DD-PBE0 on HSE06 geometries run on m-zirconium dioxide, complex formed by an O vacancy defect and an O vacancy defect, charge -1, spin 1/2, on the O site with 4 Zr at a mean 2.21 Å and the O site with 4 Zr at a mean 2.21 Å, about Ci symmetry, nucleus: Zr with 6 O at 2.05 to 2.26 Å, 3.46 Å from the atom with the most spin, mean of 2 alike (remark: hardly checked against measurements for such a metal; much of the isotropic part may be the PAW potential's error; the isotropic part is numerically unsure by about 3 MHz; the orbital term is left out, and may be large; the isotropic part lacks core polarization) finished: ⁹¹Zr Fermi contact term A_iso = -1.05 MHz